Simulation summary

Task: estimate the ωB97X-D3(BJ) result for the reactant complex of the gas-phase reaction CoCp(CO) + cyclo[NHSiH2NHSiH2] → CoH(cyclo[NSiH2NHSiH2])Cp(CO) (triplet; second reactant: a molecular model of a silazane ring of two Si; surface modeled: silicon nitride).
Answer: hydrogen–nitrogen distance for the bond that the reaction cleaves 1.01 Å, H-N Mayer bond order (bond broken by the reaction) 0.93, d(Co–H) for the bond formed by the reaction 2.66 Å, Co–H Mayer BO (bond made in the reaction) 0.02, d(Co–N) for the bond formed by the reaction 2.19 Å and Co–N Mayer BO (bond made in the reaction) 0.27

Task: estimate the rev-vdW-DF2 result for the dissociation step *CH2OH → *CH2 + *OH on the (0001) facet of Ti5Si3 terminated by both Si and Ti (remark: the program warned about an electronic state).
Answer: TS C···O distance (bond cleavage) 1.79 Å, absolute value of the transition-state imaginary frequency, frozen slab 421 cm-1, net Bader charge of the adsorbate at the transition state -0.89 e and ΔZPE‡ (forward) -0.06 eV

Task: estimate the HSE06 on r2SCAN geometries result for an O atom (bonded to 2 Ga and 1 Zn; 3.62 Å from the defect) at interstitial H (charge +1; as a hydroxyl; nearest metals Ga at 2.3 Å, Zn at 2.5 Å, Zn at 2.9 Å, In at 3.0 Å and In at 3.1 Å) in amorphous phase of In-Ga-Zn-O with 2:2:1 cation stoichiometry (remark: such values missed their lab check; a learned potential made the glass).
Answer: ¹⁷O quadrupolar coupling constant C_Q 5.68 MHz

Q: What does HSE06 on r2SCAN geometries give for an In atom (neighbours O at 2.09, 2.20, 2.25, 2.28 and 2.28 Å; nearest metal Ga at 3.07 Å; 2.06 Å from the defect) with the most spin in its sphere at an O vacancy (charge +1; the missing O was bonded to 3 In and 1 Zn; nearest metals In at 2.1 Å, Zn at 2.2 Å, In at 2.6 Å, In at 3.1 Å and In at 3.3 Å) in amorphous InGaZnO4 cooled from the melt at 3 K/ps (remark: a learned potential made the glass; it may ionize in a larger cell; this form is never the stable one in HSE06)?
A: The s contribution to the local spin moment in the PAW sphere is 0.104 electrons, the spin-up minus spin-down p occupancy of the atom's PAW sphere is 0.036 electrons and the on-site d spin population (PAW sphere) is 0.004 electrons.

Q: What does PBEsol give for a N(C) center in cubic diamond (carbon) (uncharged, spin magnetic moment 1 μB) (remark: from a small supercell, whose images affect the defect strongly)?
A: The interatomic separation r(N-C) for the 3 C atoms closest to N is 1.47 Å, the longitudinal force constant ΦL(N–C) for the 3 C atoms nearest to N is 15.0 eV/Å², the interatomic distance r(N–C) to the 4th closest C atom is 2.01 Å and the N–C stretching force constant for the 4th nearest C atom is 7.2 eV/Å².

Task: estimate the HISS result for an O vacancy with added N near the interface of amorphous SiO2 on amorphous InGaZnO4 (model 2) (3.2 Å into the amorphous InGaZnO4 from interface 1) (remark: one site in one model; a nearby site is lower; a lower state of another sort isn't counted; a lower structure may be missing; not checked against measurements).
Answer: binding energy with respect to atomic N (positive = exothermic binding) at EF = EV of amorphous InGaZnO4 0.50 eV and binding energy of N relative to a free N atom (positive if bound), Fermi level at midgap of amorphous InGaZnO4 2.48 eV

Task: estimate the PBEsol on HSE06 geometries result for a V(Al) center in θ-aluminium oxide [C2/m] (q = 0, S = 3/2, 4-fold coordinated Al site with a mean O–Al distance of 1.77 Å, approximate C2 symmetry) (remark: the ground state is unsure).
Answer: total aluminum spin population -0.03 electrons and total oxygen spin population 3.03 electrons

Q: What does r2SCAN give for the bcc W Σ3(111)[1-10] symmetric tilt grain boundary with interstitial O (GB coverage of one O atom per 0.17 nm², uniaxial strain along the GB normal at 0 K with no lateral strain, 30-site bicrystal supercell, shortest dimension 4.5 Å, 14 Å between GBs, zero strain at the solute-free bicrystal length, positive in tension)?
A: The normal component of stress at 0% extension is -4.4 GPa, the normal component of stress at 3% extension is 9.2 GPa, the normal component of stress at 6% extension is 18.5 GPa, the normal component of stress at 7.5% extension is 19.7 GPa and the normal component of stress at 9% extension is 14.3 GPa.

Q: What does r2SCAN ΔSCF give for an O atom (neighbours Ga at 1.76 Å (which has 4 O), Ga at 1.84 Å (4 O), Ga at 2.31 Å (5 O); 2.77 Å from the defect) at an O vacancy (charge +2; the missing O was bonded to 3 Ga; nearest metals Ga at 2.1 Å, Ga at 2.4 Å, Ga at 3.0 Å, Ga at 3.2 Å and Ga at 3.5 Å) in a-Ga2O3 (remark: not checked against measurements; a learned potential made the glass; the structure isn't a minimum in HSE06; includes a lasting rearrangement of the glass; without the cell's charged background, about 0.2 eV higher per unit of positive charge)?
A: The O 1s core-level shift (CLS) from the mean O binding energy in the pristine film is 0.01 eV.

Q: What does r2SCAN-D4//PBE0-D3(BJ) give for the gas-phase reaction AlMe2(StBu) → AlMe2(SH) + Me2C=CH2 (remark: not checked against measurements)?
A: The ΔH^‡(298 K), single step is 196.9 kJ/mol.

Q: What does HSE06 give for a Ga dangling bond (backed by two As and one O) with added OH near the interface of Al2O3 on cation-terminated In0.5Ga0.5As(001) (0.4 Å inside In0.5Ga0.5As from interface 1, the cation-terminated top In0.5Ga0.5As (001) surface capped by Al2O3) (remark: one site in one model; the site was built around H, so may be tight; a lower structure may be missing; not checked against measurements)?
A: The passivation reaction energy (negative if exothermic) exchanging atoms with O2 molecules and H2 molecules (Fermi level at mid-gap of In0.5Ga0.5As) is -3.09 eV and the passivation reaction energy (negative if exothermic) from H2O, releasing 1/2 H2 (Fermi level at mid-gap of In0.5Ga0.5As) is -0.48 eV.

Q: What does DD-RSH-CAM give for an O(i) center in Al7BN8 [Cm] (atomically ordered alloy) (remark: a lower state may be missing; the guest may have taken a host atom's site; this method missed its lab check on levels)?
A: The 0–0 transition energy for electron capture starting from charge state +1 is 3.48 eV, the relaxation energy for electron capture in charge state +1 is 1.38 eV, the mean phonon energy of the q → q − 1 electron-capture transition with q = +1 is 94 meV, the lower-bound estimate of the Huang–Rhys parameter S for electron trapping in charge state +1 is 14.6, the classical activation energy for non-radiative electron capture by a centre of charge +1 is 0.80 eV and the luminescence band maximum for radiative capture of an electron by the defect with charge +1 is 2.10 eV.

Task: estimate the r2SCAN result for the contact between the (111) face of face-centered cubic aluminum and the (110) face of MoSi2 in space group C11b (stacking from bottom to top, 7:3 coincidence cell, strain ≤ 2.5%, close-packed rows rotated by 19° from one crystal to the next) (remark: an idealized interface).
Answer: interlayer spacing between the lower Al and the upper MoSi2 2.33 Å, d_min(Al–Si) across the lower Al/upper MoSi2 interface 2.57 Å and d_min(Al–Mo) across the lower Al/upper MoSi2 interface 2.63 Å

Task: estimate the r2SCAN result for polar orthorhombic (Pca21) HfO2 with Ni on 6.25% of the cation sites and compensating vacancies on 3.12% of the O sites (stress-free, one quasi-random Hf30Ni2O62 cell, uniform polarization reversal with the polar and spacer layers swapping roles) (remark: not checked against measurements).
Answer: energy offset of the reversed-polarization state from the starting state, without dopant migration 33.1 meV per formula unit and half of the polarisation reversal 2P_s along the c-axis 44.2 μC/cm²

Task: estimate the scalar-relativistic Hartree-Fock result for the He–Lu pair (neutral atoms, isolated) (b = 0 trajectory on the lowest electronic state found, as a function of relative translational energy) (remark: not checked against measurements).
Answer: r_min(E = 1000 eV) 0.2936 Å and r_min(E = 3000 eV) 0.181 Å

Q: What does r2SCAN+rVV10 give for the etch step (*O)3SiCl + HCl(g) → (*O)2SiCl2 + *OH (HCl breaking the Si-O back bond) on a-SiO2 with 4.1 surface OH sites per nm² (at the silicon atom originally bound to oxygen at 1.61, 1.62 and 1.64 Å and to chlorine at 2.04 Å, with the 1.64 Å bond being cleaved, 1.45 nm² slab model) (remark: one patch of a glass that a learned potential made; one site of one small amorphous model; the reference surface relaxed to a lower form; the surface is metastable, as it has a lower form)?
A: The Si-Cl distance at the transition state (a bond that the reaction forms) is 2.57 Å, the O-H distance at the transition state (a bond that the reaction forms) is 1.04 Å, the scissile Cl–H bond length in the transition structure is 1.81 Å and the scissile Si–O bond length in the transition structure is 1.81 Å.

Task: estimate the rev-vdW-DF2//r2SCAN+rVV10 result for the reaction Ru(CO)3(tmm·H)* + H2 → RuH(CO)3(tmm·H)* + H* (with that H on an atom that held the fragment, and then RuC7H8O3 leaves to the gas) on OH-terminated a-TiO2 (4.1 groups/nm²) following O–H* + Ru(tmm)(CO)3(g) → O–Ru(CO)3(tmm·H)* (1.46 nm² periodic slab model) (remark: not checked against measurements; a lower path may exist; one patch of a glass that a learned potential made).
Answer: activation barrier relative to the adsorbed state 1.20 eV and ΔETS (vs. separated reactants) 1.16 eV

Task: estimate the ωB97X-D3(BJ) result for gaseous RuClBr⁺ (quartet, cation of: bromochlororuthenium).
Answer: Hirshfeld charge on Ru 0.79 e, Hirshfeld charge on Cl 0.06 e, Hirshfeld charge on Br 0.15 e, Ru Hirshfeld spin population 2.44, Cl Hirshfeld spin population 0.28 and Br Hirshfeld spin population 0.28

Task: estimate the harmonic transition-state theory on r2SCAN+rVV10//rev-vdW-DF2 result for the reaction CH3CH2CH2CH3* → CH3CH2CH2CH2* + H* on Al/Rh-terminated RhAl(110) (remark: the same calculation in rev-vdW-DF2 missed its lab check on barriers).
Answer: log10 of the forward rate coefficient in s⁻¹ at 200 °C 4.3, log10 of the forward rate coefficient in s⁻¹ at 300 °C 5.7, log10 of the forward rate coefficient in s⁻¹ at 400 °C 6.7, log10 kb (s⁻¹ per site, unit coverages) at 300 °C 7.7 and log10 of the reactive sticking coefficient at 300 °C -4.9

Task: estimate the PBE0-D3(BJ)//ωB97X-D3(BJ) result for dissociative electron capture by gaseous CH2FCH2F to give CH2FCH2 + F⁻ (parent molecule: 1,2-difluoroethane) (remark: not checked against measurements).
Answer: thermodynamic threshold energy at 0 K 1.43 eV

Q: What does dielectric-dependent range-separated hybrid r2SCAN give for W-site Sb in free-standing 2H-WS2 single layer (remark: such values missed their lab check)?
A: The (-2/-1) CTL above the VBM is 3.02 eV, the (-2/-1) CTL below the CBM is -0.09 eV and the ε(-1/-2) vs. vacuum is -3.42 eV.

Task: estimate the r2SCAN result for the CsCl-type NiAl Σ3 (112)[1-10] symmetric tilt boundary with Zn replacing Ni (with 4.98 solute atoms per square nanometre).
Answer: shortest Zn–Ni interatomic distance 2.44 Å, shortest Zn–Al interatomic distance 2.47 Å, Bader charge of the Zn solute -0.75 e and additional expansion perpendicular to the boundary plane vs. the clean boundary 0.14 Å

Q: What does r2SCAN (VASP) give for Sb on P's site at the intrinsic stacking fault on (111) in AlP [F-43m] (charge 0)?
A: The relaxation volume far from the fault is 15.0 Å³.

Task: estimate the HSE06 on r2SCAN geometries result for the vacancy-type Frank partial dislocation in Si (silicon) [Fd-3m] (b = 1/3⟨111⟩, ξ = ⟨110⟩, SF plane (111), best core geometry from the search, dipole configuration under periodic boundary conditions, core spacing 16 Å) (remark: this method missed its lab check).
Answer: highest occupied electronic state of the two cores, referenced to the bulk valence band edge (bulk Eg = 1.15 eV) 0.08 eV and E_LUMO − E_VBM(bulk), lowest over both cores (bulk Eg = 1.15 eV) 0.75 eV